Calculated properties

| compound | space group | functional | remark | result |
|---|---|---|---|---|
| Im-3m Ta(110) on Fm-3m RbF(100), fit 2 | - | r2SCAN+rVV10 with HSE06 band edges | this method failed a lab check: a barrier's change between two metals on one substrate | electron barrier 0.483 eV; hole barrier 7.26 eV |
| cubic GaP (110) covered by cubic PbS (100) | - | r2SCAN+rVV10 | - | work of separation 0.444 J/m²; shortest distance across 2.33 Å; interface dipole -0.690 eV |
| Cu3SiTe4(101) slab | I-42m, #121 | r2SCAN+rVV10 | - | surface energy 0.6 J/m2 |
| BiOBr/ZrS2 heterobilayer | - | HSE06 with r2SCAN's spin-orbit shift | - | calculated lower sheet's gap 1.98 eV; calculated upper sheet's gap 3.08 eV |
| Mg0.25Zn0.75O–ZnO heterointerface on a (0001) In0.3125Al0.6875N substrate | - | HSE06 with spin–orbit coupling | this method failed a lab check: barrier for holes | hole barrier from the first layer into the second -0.195 eV |
| In0.125Ga0.875As–AlAs heterointerface on a (001) GaAs substrate | - | HSE06 with spin–orbit coupling | - | electron barrier from the first layer into the second 0.248 eV; hole barrier from the first layer into the second 0.634 eV; calculated first layer's gap 1.09 eV; calculated second layer's gap 1.97 eV |
| trigonal La2O2S (0001) covered by cubic NiAl (111) | - | r2SCAN+rVV10 | this method failed a lab check: work of separation | work of separation 2.48 J/m² |
| GaAs–In0.0625Al0.3125Ga0.625P heterointerface on a (110) GaAs substrate | - | HSE06 with spin–orbit coupling | - | electron barrier from the first layer into the second 0.148 eV; hole barrier from the first layer into the second 0.527 eV; calculated first layer's gap 1.30 eV; calculated second layer's gap 1.98 eV |
| β-Al0.25In0.25Ga1.5O3/β-Ga2O3 on β-Ga2O3(−201) | - | a dielectric-dependent hybrid with spin–orbit coupling | this method failed a lab check: barrier for holes | hole barrier from the first layer into the second 0.0981 eV |
| B1 NaI (110) covered by cubic ZnS (110) | - | r2SCAN+rVV10 | - | work of separation 0.334 J/m²; shortest distance across 2.69 Å; interface dipole 1.11 eV |
| Cmcm Sr2Ta2O7(010) on Pnma Sb2Se3(100) | - | r2SCAN+rVV10 | - | work of separation 0.322 J/m²; shortest distance across 2.80 Å; interface dipole 0.148 eV |
| monoclinic ZrTe3 (10-1) on cubic ZnAl2O4 (110), lattice match 4 | - | r2SCAN+rVV10 with HSE06 band edges | this method failed a lab check: a barrier's change between two metals on one substrate | electron barrier 1.93 eV; hole barrier 4.11 eV |
| orthorhombic GeAsSe (001) covered by cubic YSb (100) | - | r2SCAN+rVV10 | - | shortest distance across 3.06 Å; interface dipole -0.0696 eV |
| F-43m GaP(110) on P-43m Cu3NbS4(110) | - | r2SCAN+rVV10 with HSE06 band edges | - | valence offset (film less substrate) 0.747 eV; conduction offset (film less substrate) 0.382 eV |
| W(110) on In2O3(0001) (corundum structure) | - | r2SCAN+rVV10 | this method failed a lab check: a work of adhesion's change between two substrates | work of separation 2.21 J/m²; work of adhesion (at most twice the metal's surface energy) 2.21 J/m²; contact angle 116 degrees |
| trigonal ZrS2 (0001) grown on hexagonal ZnO (0001)A | - | r2SCAN+rVV10 with HSE06 band edges | - | valence offset (film less substrate) 1.10 eV; conduction offset (film less substrate) 0.247 eV |